First-principles data

[r²SCAN] amorphous InGaZnO4 of low density (5.53 g/cm³), O atom (bonded to 2 In and 1 Zn; 3.20 Å from the defect) at an O vacancy (charge 0; the missing O was bonded to 4 In; nearest metals In at 2.0 Å, In at 2.1 Å, In at 2.5 Å, In at 2.5 Å and Ga at 3.5 Å) (remark: not checked against measurements; a learned potential made the glass; with the core hole its sign may differ): initial-state O 1s binding-energy shift (relative to its element's mean in the defect-free film) = -0.38 eV, initial-state O 1s binding-energy shift (relative to the same atom without the defect) = 0.03 eV
[r²SCAN] amorphous In-Ga-Zn oxide (In:Ga:Zn = 3:1:2), O atom (bonded to 2 In and 2 Zn; 2.57 Å from the defect) at an O vacancy holding one H (charge +1; as H on metal; the missing O was bonded to 3 In and 1 Zn; nearest metals Zn at 2.0 Å, In at 2.2 Å, In at 2.5 Å, In at 2.5 Å and In at 3.6 Å) (remark: not checked against measurements; a learned potential made the glass; without the cell's charged background, about 0.2 eV higher per unit of positive charge; with the core hole its sign may differ): initial-state O 1s binding-energy shift (relative to its element's mean in the defect-free film) = 0.46 eV, initial-state O 1s binding-energy shift (relative to the same atom without the defect) = 0.42 eV
[r²SCAN] Ga2O3 with an amorphous structure, O atom (bonded to 3 Ga; 2.61 Å from the defect) at interstitial H (charge +1; as a hydroxyl; nearest metals Ga at 2.4 Å, Ga at 2.4 Å, Ga at 2.7 Å, Ga at 2.7 Å and Ga at 2.7 Å) (remark: not checked against measurements; a learned potential made the glass; without the cell's charged background, about 0.2 eV higher per unit of positive charge; with the core hole its sign may differ): initial-state O 1s binding-energy shift (relative to its element's mean in the defect-free film) = -0.02 eV, initial-state O 1s binding-energy shift (relative to the same atom without the defect) = 0.35 eV
[r²SCAN] amorphous 3:1:1 indium-gallium-zinc oxide, O atom (bonded to 2 In and 2 Ga; 2.71 Å from the defect) at an O vacancy holding one H (charge +1; as H on metal; the missing O was bonded to 3 In and 1 Ga; nearest metals Ga at 2.0 Å, In at 2.3 Å, In at 2.4 Å, In at 2.5 Å and In at 2.9 Å) (remark: not checked against measurements; a learned potential made the glass; without the cell's charged background, about 0.2 eV higher per unit of positive charge; with the core hole its sign may differ): initial-state O 1s binding-energy shift (relative to its element's mean in the defect-free film) = 0.43 eV, initial-state O 1s binding-energy shift (relative to the same atom without the defect) = 0.32 eV